First-principles data

## FeMoSrP₂ (I-4m2), magnetic ordering: UUD
mBEEF results
magnetization M: 0.2 μB/atom

## wolframite-type manganese(II) molybdate
GGA-PBEsol results
magnetization M: 0.8 μB/atom